Simulation summary

At the r²SCAN level, an O atom (bonded to 2 In and 1 Ga at 1.83 to 2.24 Å) in a-InGaZnO4 (cooling rate 3 K/ps) (defect-free, melt-quenched sample 1) (remark: such values missed their lab check; a learned potential made the glass) shows a ¹⁷O quadrupole coupling C_Q (eQV_zz/h) of 4.98 MHz and an EFG asymmetry parameter η of 0.09.